Crystal & Symmetry & Functional & Remark & Result \\
\hline
AlAs(110) (F-43m)/Ge(110) (Fd-3m) & - & r²SCAN+rVV10 & - & work of separation 2.11 J/m²; shortest distance across 2.47 Å; interface dipole -0.288 eV \\
BeTe(001)/Ca interface & - & r²SCAN & - & interface energy -2.33 J/m² \\
Rh(110) (Fm-3m)/MoO2(100) (P42/mnm) & - & r²SCAN+rVV10 & - & work of separation 2.33 J/m²; shortest distance across 1.95 Å; contact potential -1.74 eV \\
R-3m RbSmS2(10-11) on Fm-3m NaCl(100) & - & r²SCAN+rVV10 & - & work of separation 0.246 J/m²; shortest distance across 2.76 Å; interface dipole -0.337 eV \\
Fm-3m Li2S(111) on Fm-3m ThO2(111) & - & r²SCAN+rVV10 & - & work of separation 1.39 J/m²; shortest distance across 1.84 Å; interface dipole -0.793 eV \\
Al(110) (Fm-3m)/Sc2Te3(001) (Fddd) & - & r²SCAN+rVV10 & - & shortest distance across 2.73 Å; interface dipole -0.559 eV \\
Ba2MgAsP & Cmc21 & r²SCAN & - & energy of formation -1.24 eV per atom \\
YZr5N6 & P-3m1, No. 164 & r²SCAN & - & net moment 0.00 μB per atom \\
I4/mmm TiAl3(112) on C2/m Al2O3(100) & - & r²SCAN+rVV10 with HSE06 band edges & this method failed a lab check: a barrier's change between two metals on one substrate & electron barrier 2.37 eV; hole barrier 4.27 eV \\
TiAl(101) (P4/mmm)/SiO2(10-10) (P3221) & - & r²SCAN+rVV10 & - & shortest distance across 2.00 Å \\
Fm-3m Al(110) on Pnma GeSe(001), fit 3 & - & r²SCAN+rVV10 & - & shortest distance across 2.51 Å; interface dipole -0.460 eV \\
BaTiO3–Ba0.5Pb0.5Sn0.25Ti0.75O3 heterointerface, pseudomorphic on Ba0.5Pb0.5Sn0.25Ti0.75O3(001) & - & a dielectric-dependent hybrid with spin–orbit coupling & this method failed a lab check: barrier for electrons & electron barrier from the first layer into the second 0.0418 eV \\
Ga2O3(01-12) (R-3c)/BAs(110) (F-43m) & - & r²SCAN+rVV10 & - & work of separation 2.01 J/m²; shortest distance across 1.43 Å; interface dipole -1.48 eV \\
Ba3As2O8(01-15) (R-3m)/AgInS2(103) (I-42d) stack & - & r²SCAN+rVV10 with HSE06 band edges & - & valence offset (film less substrate) -2.74 eV; conduction offset (film less substrate) 2.07 eV \\
Y2MoO6(100) (C2/c)/HgF2(100) (Fm-3m) & - & r²SCAN+rVV10 & - & work of separation 2.06 J/m²; shortest distance across 2.27 Å; interface dipole -1.24 eV \\
Si(111) (Fd-3m)/InVO4(010) (Cmcm) stack & - & r²SCAN+rVV10 with HSE06 band edges & - & valence offset (film less substrate) 2.52 eV; conduction offset (film less substrate) -1.01 eV \\